DFT results

| Formula | Symmetry | Theory | net magnetic moment μ [μ_B/atom] |
|---|---|---|---|
| Rb₂UOCl₅ | No. 107 | r²SCAN+U | 0.11 |
| Yb(NH2)2 | I41/amd | DFT-r2SCAN | 0.02 |
| KCrW₂O₈ | No. 164 | r²SCAN+U | 0.00 |
| Sr₅GaGe₂ | No. 140 | DFT-r2SCAN | 0.00 |
| Rb₂Ac₂NpS₆ | No. 12 | r²SCAN+rVV10 | 0.27 |
| Ti₄Cr₂Ge₃C₃ | No. 15 | DFT-r2SCAN | 0.00 |
| RbAg₇Br₁₂ | No. 204 | r²SCAN+rVV10 | 0.06 |
| Ag₂ZrTi₂S₆ | No. 162 | DFT-r2SCAN | 0.00 |
| Ag₅Cu₃(PO₄)₄ | No. 15 | DFT-r2SCAN | 0.00 |
| K₂NaUBr₆ | No. 14 | r²SCAN+U | 0.30 |
| SrNiSi₂O₆ | No. 15 | r²SCAN+U | 0.00 |
| C₁₀H₈Br₂Cl₂CuN₂ | No. 14 | r²SCAN+rVV10 | 0.04 |
| ordered Rb₁.₅Na₀.₅MnO₄ | No. 164 | r²SCAN+U | 0.14 |
| Bi2FeGaO6 | P1 | r²SCAN+U | 0.00 |
| Fr3MnF6 | I4/mmm | r²SCAN+U | 0.40 |
| Ti₄VPd | No. 12 | DFT-r2SCAN | 0.00 |
| Nb₃V₃Sn₂ | No. 155 | DFT-r2SCAN | 0.30 |
| Sc₂TiSi₂ | No. 127 | DFT-r2SCAN | 0.00 |
| La₄CoBi | No. 12 | DFT-r2SCAN | 0.00 |
| Pb₂P₃O₁₀ | No. 8 | DFT-r2SCAN | 0.00 |
| BaCu(SeO₃)₂ | No. 15 | DFT-r2SCAN | 0.00 |
| Na2LaPuO6 | P21/c | r²SCAN+U | 0.00 |
| MnPt2Au | I4/mmm | DFT-r2SCAN | 0.00 |
| Y₂P | No. 62 | DFT-r2SCAN | 0.00 |
| YHfAl | No. 129 | DFT-r2SCAN | 0.00 |
| Ni5Ir4 | I4/mmm | DFT-r2SCAN | 0.45 |
| RhCu₆Au₂ | No. 38 | DFT-r2SCAN | 0.05 |
| CuOs₂F₁₂ | No. 2 | r²SCAN+rVV10 | 0.00 |
| Ac₂HgPuO₈ | No. 10 | DFT-r2SCAN | 0.00 |
| Cs₃Rb₂IrO₆ | No. 12 | DFT-r2SCAN | 0.17 |
| NiPtCu₂ | No. 12 | DFT-r2SCAN | 0.00 |
| AmSeS | No. 14 | DFT-r2SCAN | 2.06 |